First-principles data

Q: What does r2SCAN meta-GGA give for Y4B3C4 (P-1)?
A: The formation energy from the elements is -0.61 eV atom⁻¹.

Q: What does r2SCAN+rVV10 give for Cs$_2$UNp$_2$S$_6$ (C2/m, No. 12)?
A: The formation energy from the elements is -1.91 eV atom⁻¹.

Q: What does r2SCAN meta-GGA give for Sr$_5$MgZn$_4$ (P4/mmm, No. 123)?
A: The formation energy from the elements is -0.14 eV atom⁻¹.

Task: estimate the r2SCAN meta-GGA result for Pd$_8$Cu$_2$S (Immm, No. 71).
Answer: formation energy from the elements -0.08 eV atom⁻¹

Q: What does r2SCAN meta-GGA give for Ca$_{14}$Zn$_4$Al$_{12}$O$_{35}$ (F23, No. 196)?
A: The formation energy from the elements is -3.04 eV atom⁻¹.

Q: What does r2SCAN meta-GGA give for La3CuGa10 (Pmmm)?
A: The formation energy from the elements is -0.62 eV atom⁻¹.

Task: estimate the r2SCAN meta-GGA result for La5Fe2B6 (R-3m).
Answer: formation energy from the elements -0.34 eV atom⁻¹

Task: estimate the r2SCAN meta-GGA result for NaCu2U2S6 (P-1).
Answer: formation energy from the elements -1.31 eV atom⁻¹

Q: What does r2SCAN+U give for Li$_3$MnV(PO$_4$)$_3$ (P$\bar{1}$, No. 2)?
A: The formation energy from the elements is -2.54 eV atom⁻¹.

Q: What does r2SCAN meta-GGA give for Ta$_2$VFe (P4/mmm, No. 123)?
A: The formation energy from the elements is -0.05 eV atom⁻¹.

Task: estimate the r2SCAN meta-GGA result for Y$_5$Co$_2$Rh (I4/mcm, No. 140).
Answer: formation energy from the elements -0.27 eV atom⁻¹

Q: What does r2SCAN meta-GGA give for Sr$_2$CuSi$_3$ (Fmmm, No. 69)?
A: The formation energy from the elements is -0.55 eV atom⁻¹.